DFT results

Compound & System & Method & Remark & Electronic energy difference (singlet minus triplet) [eV] \\
\hline
gaseous Pt(OH)⁺ & triplet, cation of: hydroxoplatinum & B2GP-PLYP-D3(BJ)//ωB97X-D3(BJ) & the singlet is spin-contaminated, so the true gap is probably about twice this & 0.20 \\
gaseous ZrCp(NMe2) & name: (cyclopentadienyl)(dimethylamido)zirconium & PBE0-D3(BJ)//ωB97X-D3(BJ) & the singlet is spin-contaminated, so the true gap is probably about twice this & 0.14 \\
gaseous Sn(OtBu)⁻ & triplet, anion of: (tert-butoxo)tin & ωB97M-V//ωB97X-D3(BJ) & the singlet is spin-contaminated, so the true gap is probably about twice this & 0.16 \\
gaseous NFCl⁻ & triplet, in loosely held pieces, anion of: chlorofluoronitrogen & PBE0-D3(BJ)//ωB97X-D3(BJ) & a ground state's spin is unsure & 0.24 \\
gaseous VI2⁺ & triplet, cation of: vanadium diiodide & ωB97M-V//ωB97X-D3(BJ) & the singlet is spin-contaminated, so the true gap is probably about twice this & 0.54 \\
gaseous MoCl3I & name: trichloroiodomolybdenum & PBE0-D3(BJ)//ωB97X-D3(BJ) & the singlet is spin-contaminated, so the true gap is probably about twice this & 0.35 \\
gaseous Mo(NtBu)(NH2)⁻ & triplet, anion of: amido(tert-butylimido)molybdenum & PBE0-D3(BJ)//ωB97X-D3(BJ) & the singlet is spin-contaminated, so the true gap is probably about twice this & 0.30 \\
gaseous IrO2H2⁻ & triplet, anion of: dihydridodioxoiridium & B2GP-PLYP-D3(BJ)//ωB97X-D3(BJ) & a ground state's spin is unsure & -0.18 \\
gaseous InS⁺ & triplet, cation of: indium monosulfide & PBE0-D3(BJ)//ωB97X-D3(BJ) & the singlet is spin-contaminated, so the true gap is probably about twice this & 0.37 \\
gaseous Mo(MeCp)(CO)2⁺ & triplet, cation of: dicarbonyl(methylcyclopentadienyl)molybdenum & PBE0-D3(BJ)//ωB97X-D3(BJ) & the singlet is spin-contaminated, so the true gap may differ much; a ground state's spin is unsure & 0.04 \\
gaseous MoCl4(NMe2)⁻ & triplet, anion of: tetrachloro(dimethylamido)molybdenum & PBE0-D3(BJ)//ωB97X-D3(BJ) & the singlet is spin-contaminated, so the true gap is probably about twice this & 0.37 \\
gaseous TiF(NMe2) & name: (dimethylamido)fluorotitanium & ωB97M-V//ωB97X-D3(BJ) & the singlet is spin-contaminated, so the true gap is probably about twice this & 0.30 \\
gaseous V(SiH3)Cl3⁺ & triplet, rearranged, cation of: trichloro(silyl)vanadium & ωB97M-V//ωB97X-D3(BJ) & the singlet is spin-contaminated, so the true gap is probably about twice this & 0.32 \\
gaseous TiCl2Br⁻ & triplet, anion of: bromodichlorotitanium & ωB97M-V//ωB97X-D3(BJ) & the singlet is spin-contaminated, so the true gap is probably about twice this & 0.28 \\
gaseous OsI3⁺ & triplet, cation of: osmium triiodide & B2GP-PLYP-D3(BJ)//ωB97X-D3(BJ) & the singlet is spin-contaminated, so the true gap is probably about twice this & 0.28 \\
gaseous NiBr⁻ & triplet, anion of: nickel monobromide & ωB97M-V//ωB97X-D3(BJ) & the singlet is spin-contaminated, so the true gap is probably about twice this; a ground state's spin is unsure & 0.18 \\